Simulation summary

DFT-r2SCAN run on Ba4SeTe3 (Pmmm, #47), As_Te defect (site 2 of 2), 1 in 12 finished: substitution energy = 2.48 eV
DFT-HSE06 run on HfSn3O8 (Cm, #8), In_Sn defect (site 1 of 3), 1 in 9 finished: substitution energy = 2.55 eV
DFT-PBEsol run on TaSe2 (tantalum diselenide), Sb_Ta defect in a sheet, 1 in 12 finished: substitution energy = 2.77 eV
DFT-HSE06 run on YFeC (P42/mmc, #131), Sr_Y defect, 1 in 8 (remark: doubtful) finished: substitution energy = 2.11 eV
DFT-PBEsol run on Zr3Ni (Cmcm, #63), Cu_Ni defect, 1 in 6 finished: substitution energy = 0.79 eV
optB88-vdW run on Ca3Pt8In (Cm, #8), Na_Ca defect (next to 4 Ca and 12 Pt), 1 in 9 (remark: doubtful: it includes the strain energy of another functional's geometry) finished: substitution energy = 1.56 eV
DFT (LDA) run on BeZn3S4 (P-43m, #215), Cd_Zn defect, 1 in 12 (remark: doubtful: it includes the strain energy of another functional's geometry) finished: substitution energy = 0.66 eV
MS-B86bl run on beta-iron disilicide, Li_Fe defect (site 1 of 2), 1 in 8 (remark: doubtful: the cell isn't fully relaxed) finished: substitution energy = 3.35 eV